{"formula": "Ga₂Al₂NP₃", "sg": "P3m1", "xc": "HSE12", "calculated bandgap [eV]": 1.16}
{"formula": "TiHfCN(110) surface", "sg": "P4/mmm", "case": "8.8 Å film", "xc": "BLYP", "calculated bandgap [eV]": 0.00}
{"formula": "KN₃ (potassium azide)", "sg": "R3̄m", "xc": "optB88-vdW", "calculated bandgap [eV]": 4.11}
{"formula": "Pt3Si", "sg": "Pnma", "case": "(001) surface, 13.8 Å film", "xc": "hybrid DFT (HSE06)", "calculated bandgap [eV]": 0.00}
{"formula": "HfNb₄N₅(100) surface", "sg": "I4/m", "case": "7.0 Å film", "xc": "hybrid DFT (HSE06)", "calculated bandgap [eV]": 0.00}
{"formula": "LaAu2GaSn", "sg": "P4/nmm", "case": "(100) surface, 9.1 Å film", "xc": "r2SCAN+SOC", "calculated bandgap [eV]": 0.00}
{"formula": "TaNbSnO₆", "sg": "Cm", "xc": "hybrid DFT (HSE06)", "remark": "doubtful: two programs disagree under PBEsol", "calculated bandgap [eV]": 3.25}
{"formula": "LaRhSn", "sg": "P-62m", "case": "(10-10) surface, 19.3 Å film", "xc": "hybrid DFT (HSE06)", "calculated bandgap [eV]": 0.00, "expt.": "bulk LaRhSn (ZrNiAl type, P-62m): band gap = 0 eV (a metal, no gap)"}
{"formula": "Ge (germanium)", "sg": "P4₃2₁2", "case": "(100) slab, 5.9 Å film, hydrogen-capped", "xc": "hybrid DFT (HSE06)", "calculated bandgap [eV]": 2.02}
{"formula": "ordered Sn₀.₅Si₀.₂₅Ge₀.₂₅O₂", "sg": "I4̄m2", "xc": "GW (G₀W₀@r2SCAN)", "calculated bandgap [eV]": 4.17}
{"formula": "SrBiO₂Br(110) surface", "sg": "P2₁/m", "case": "10.8 Å film", "xc": "r2SCAN+rVV10", "calculated bandgap [eV]": 3.57}
{"formula": "MgV2O2F8", "sg": "C2/m", "case": "sheet, 3 layers", "xc": "HISS", "calculated bandgap [eV]": 6.42}
{"formula": "BiSO3F", "sg": "P21/m", "case": "(110) surface, 7.6 Å film", "xc": "DFT (PBEsol)", "calculated bandgap [eV]": 3.28}
{"formula": "CaMgYZn(110) surface", "sg": "P4mm", "case": "7.6 Å film", "xc": "DFT (r2SCAN)", "calculated bandgap [eV]": 0.00}
{"formula": "ordered Sr₀.₅Ca₁.₅Zn", "sg": "P4/mmm", "xc": "r2SCAN-L", "calculated bandgap [eV]": 0.00}
{"formula": "ordered W₀.₅Mo₀.₅SeTe", "sg": "Cm", "case": "sheet, 3 layers", "xc": "r2SCAN-L", "calculated bandgap [eV]": 1.08}
{"formula": "ErSeO3Cl", "sg": "Pnma", "case": "(010) surface, 6.9 Å film", "xc": "hybrid DFT (HSE06)", "remark": "doubtful", "calculated bandgap [eV]": 5.39}
{"formula": "orthorhombic perovskite CaVO₃", "xc": "DFT (LDA)", "calculated bandgap [eV]": 0.00}
{"formula": "Pd₄Ni₂Ge₂Si(010) surface", "sg": "Amm2", "case": "16.3 Å film", "xc": "hybrid DFT (HSE06)", "calculated bandgap [eV]": 0.00}
{"formula": "IrRh3", "sg": "Pm-3m", "xc": "PBEsol+DMFT", "calculated bandgap [eV]": 0.00}
{"formula": "Si11Ge", "sg": "C2", "xc": "DFT (r2SCAN)", "calculated bandgap [eV]": 1.32}
{"formula": "LaIrGe₂", "sg": "Cmcm", "xc": "r2SCAN+SOC", "calculated bandgap [eV]": 0.00}
{"formula": "YCo₂Ge₂(100) surface", "sg": "P4/nmm", "case": "8.0 Å film", "xc": "DFT (r2SCAN)", "calculated bandgap [eV]": 0.00}
{"formula": "MgSnSb₂(110) surface", "sg": "I4̄2d", "case": "9.2 Å film", "xc": "HISS", "calculated bandgap [eV]": 1.08}